Calculated properties

| compound | system | functional | remark | principal ¹⁷O hyperfine value (smallest in size) [MHz] | principal ¹⁷O hyperfine value (middle in size) [MHz] | principal ¹⁷O hyperfine value (largest in size) [MHz] | core-polarization part of the isotropic ¹⁷O hyperfine coupling [MHz] |
|---|---|---|---|---|---|---|---|
| anatase TiO₂ | (N_O + N_O) complex, charge -1, spin 1/2, about C1 symmetry, nucleus: O with 3 Ti at 1.89 to 2.02 Å, 2.8 Å from the atom with the most spin | HSE06 | this charge is never the stable one | -5.60 | -5.62 | -16.0 | 2.69 |